- SnPtTe$_4$ (tin platinum telluride) (space group P2/m, monoclinic), neutral Pt antisite on the Sn site, 24-atom supercell, referenced to the pure elements: rev-vdW-DF2 energy of formation -0.54 eV
- Sn$_2$GeSiO$_8$ (space group Pmmm, orthorhombic), Bi replacing Sn (site 2 of 2), 1 in every 8 substituted: PBEsol+D3(BJ) (remark: doubtful: it includes the strain energy of another functional's geometry) substitutional energy 3.33 eV
- YNi$_2$B$_2$C(100) slab (space group I4/mmm, tetragonal), 3.5 Å thick: PBE electron work function 4.03 eV
- rock-salt HfC (space group Fm-3m), (110) surface, 13.0 Å film: PBEsol ⟨d$_{NN}$⟩ 2.239 Å, film thickness measured between the outermost atomic centers 11.27 Å, shortest interatomic distance 2.161 Å